At the PBEsol level, a (11-20)-oriented surface of HfZrCN (R3m) (film 4.9 angstroms in thickness) shows a WF of 3.44 eV. According to PBE+D3(BJ), the (0001) surface of α-quartz GeO2 (P3221) (9.5 Å film) has an IP of 8.20 eV. According to r2SCAN, C49-titanium disilicide has a density of electronic states g(E) within roughly 0.2 eV on either side of the Fermi level of 0.251 states/eV per atom. According to LDA, a freestanding sheet of r-boron nitride (4 ML) (remark: doubtful) has a CBM depth below vacuum of 1.94 eV. As measured, BN (cubic, F-43m) has an electron affinity of -0.3 eV. At the optB86b-vdW level, a (11-20)-oriented surface of Ga2NAs (P3m1) (film 7.1 angstroms in thickness) (remark: doubtful: it includes the strain energy of another functional's geometry) shows a surface energy of 0.23 J m⁻². According to revPBE+D3, a neutral Cu interstitial in In2Ga3As5 (Cm) (30-atom cell, from the pure elements) (remark: doubtful: it includes the strain energy of another functional's geometry) has a formation energy E_f of 1.87 eV. At the PET-MAD-S 1.6 (machine-learned potential) level, TiHfCN (R3m) shows a ΔH_f of -1.57 eV per atom. At the PBE level, a (11-20)-oriented surface of InGa2Al2As5 (R3m) (film 8.2 angstroms in thickness) shows a calculated band gap of 1.13 eV. According to PET-OMat-S (machine-learned potential), the (100) surface of TaWMo (Fmm2) (7.9 Å film) has a surface energy of 3.37 J m⁻². At the r²SCAN+D3(BJ) level, a freestanding sheet of Hf2TiS6 (C2/m) (2 ML) shows a cleavage energy of 0.37 J m⁻². According to MACE-MPA-0 (machine-learned potential), a freestanding sheet of SnGeTe2Se2 (remark: doubtful: the cell and its end members may not have kept one structure) has an E_mix (reference: SnGeSe4 and SnGeTe4 sheets of the same type) of 26.05 meV per atom. At the PBE level, a (111) film of PtFe3 (about 8 Å thick, with Au for the outermost Pt) shows a magnetic moment of 2.05 μ_B/atom.